InGaN2 [P3m1], +1.5% biaxial strain in the (0001) plane, other dimensions held; DFT (r2SCAN); lowest zone-center optical phonon frequency (negative if imaginary) 115.6 cm⁻¹
La₂Y₂N₃F₃ [Pm]; SevenNet-0 (machine-learned potential); lowest zone-center optical phonon frequency (negative if imaginary) 39.93 cm⁻¹
cinnabar mercury telluride; DFT-PBE; lowest zone-center optical phonon frequency (negative if imaginary) 15.50 cm⁻¹
CsKSn₂Cl₆ [P4/mmm]; PET-OMat-S (machine-learned potential); lowest zone-center optical phonon frequency (negative if imaginary) -52.14 cm⁻¹
cesium peroxide [Immm], +2% (100) biaxial strain; DFT-PBEsol; lowest zone-center optical phonon frequency (negative if imaginary) 68.05 cm⁻¹; relative permittivity ε_r (electronic contribution, averaged over directions) 3.244; n_∞ (orientational average) 1.801
CdZnS₂ [R3m]; PBEsol+D3; lowest zone-center optical phonon frequency (negative if imaginary) 53.16 cm⁻¹
GaInPSb [R3m], uniaxially strained by +1.6% along [0001], zero transverse strain; DFT-PBEsol; lowest zone-center optical phonon frequency (negative if imaginary) 49.11 cm⁻¹
Ti₆ZnSn [P-6m2]; PET-OMAD-S (machine-learned potential); lowest zone-center optical phonon frequency (negative if imaginary) 119.1 cm⁻¹
Pb2SSe [R-3m], at 1.5 GPa; DFT-PBEsol; lowest zone-center optical phonon frequency (negative if imaginary) 58.06 cm⁻¹
monoclinic sodium hydroxide, +2.25% (010) biaxial strain; DFT-PBEsol; lowest zone-center optical phonon frequency (negative if imaginary) -333.5 cm⁻¹; relative permittivity ε_r (electronic contribution, averaged over directions) 2.421; n_∞ (orientational average) 1.556 [experimental value: unstrained NaOH (orthorhombic, Cmcm): refractive index 1.472 (at 589 nm, greatest principal value)]
KLi₂PS₄ [I-42m]; MACE-MPA-0 (machine-learned potential); lowest zone-center optical phonon frequency (negative if imaginary) 77.30 cm⁻¹
2H-copper indium oxide, -3% (0001) biaxial strain; PET-OMAD-S (machine-learned potential); lowest zone-center optical phonon frequency (negative if imaginary) 34.47 cm⁻¹
Pb₄SSe₂Te [R3m]; GFN1-xTB (tight binding); lowest zone-center optical phonon frequency (negative if imaginary) 35.82 cm⁻¹
LaFeS₃ [Pm-3m]; SevenNet-l3i5 (machine-learned potential); lowest zone-center optical phonon frequency (negative if imaginary) -130.5 cm⁻¹
indium monotelluride [P6₃/mmc], uniaxial strain ∥ [11-20]: +0.8%; DFT (LDA); lowest zone-center optical phonon frequency (negative if imaginary) 18.94 cm⁻¹
Al₃NP₂ [P3m1]; DFT-PBEsol; lowest zone-center optical phonon frequency (negative if imaginary) 86.74 cm⁻¹
zinc-blende cadmium oxide, -1% (110) biaxial strain; DFT (LDA); lowest zone-center optical phonon frequency (negative if imaginary) 353.3 cm⁻¹
Sr2HfSnO6 [C2/m]; DFT-PBEsol; lowest zone-center optical phonon frequency (negative if imaginary) 73.79 cm⁻¹; relative permittivity ε_r (electronic contribution, averaged over directions) 4.266; n_∞ (orientational average) 2.065
cubic perovskite SrTaO3 [Pm-3m]; rev-vdW-DF2; lowest zone-center optical phonon frequency (negative if imaginary) 103.6 cm⁻¹
HfGeSi₂O₈ [I-4m2]; SevenNet-l3i5 (machine-learned potential); lowest zone-center optical phonon frequency (negative if imaginary) -113.8 cm⁻¹
calcium sulfate [F-43m], uniaxially strained by +1% along [001], zero transverse strain; DFT-PBEsol (remark: doubtful: differences from other cells or methods may come from unequal k-meshes, smearings or other settings); lowest zone-center optical phonon frequency (negative if imaginary) 18.56 cm⁻¹
GeSi₅ [Pmma]; Tersoff (force field); lowest zone-center optical phonon frequency (negative if imaginary) 88.17 cm⁻¹
IrAl₂ [P4/mmm], uniaxial strain ∥ [110]: +0.5%; RPBE; lowest zone-center optical phonon frequency (negative if imaginary) 180.8 cm⁻¹
AlBSb₂, isolated sheet; DFT-PBEsol; lowest zone-center optical phonon frequency (negative if imaginary) -110.1 cm⁻¹
InGaPAs [R3m], +1.5% (0001) biaxial strain; DFT (LDA); lowest zone-center optical phonon frequency (negative if imaginary) 55.91 cm⁻¹
Mn₅Co₄Pt [P4/mmm]; PET-OMat-S (machine-learned potential); lowest zone-center optical phonon frequency (negative if imaginary) 68.75 cm⁻¹
cadmium bromide, isolated sheet; PET-MAD-S 1.6 (machine-learned potential); lowest zone-center optical phonon frequency (negative if imaginary) 74.29 cm⁻¹
Si₃Ge₅ [P-43m], -1% (001) biaxial strain; DFT (LDA); lowest zone-center optical phonon frequency (negative if imaginary) 86.92 cm⁻¹
phosphorus, isolated sheet; revPBE; lowest zone-center optical phonon frequency (negative if imaginary) 145.5 cm⁻¹
AlAu [R-3m]; DFT (LDA); lowest zone-center optical phonon frequency (negative if imaginary) 161.5 cm⁻¹
indium fluoride [Pm-3m], fixed ScF₃ cell; DFT-PBE (remark: doubtful); lowest zone-center optical phonon frequency (negative if imaginary) 13.64 cm⁻¹
delafossite silver gallium oxide [R-3m]; PET-OMat-S+D3(BJ) (machine-learned potential); lowest zone-center optical phonon frequency (negative if imaginary) 80.43 cm⁻¹